Simulation summary

alpha-scandium(10-10) surface, 11.5-Å-thick slab; r2SCAN+rVV10; work function: 3.71 eV; vs experiment: Sc (hcp, P63/mmc): work function = 3.5 eV
AgAuCd2Sb2 (R3m); MACE-MPA-0 (machine-learned potential); GH: 9.84 GPa; modulus of elasticity (Hill average): 28.07 GPa; elastic stiffness c11: 76.03 GPa; elastic stiffness c12: 56.22 GPa; elastic stiffness c13: 57.41 GPa; elastic stiffness c33: 72.65 GPa
C54 TiSi2 (Fddd), (100) surface, 5.9 Å film; PBE; DOS near EF (about ±0.2 eV): 0.679 states/eV per atom
NaCdSb(010) surface (Pnma, No. 62), 7.1-Å-thick slab; LDA; electron affinity: 3.98 eV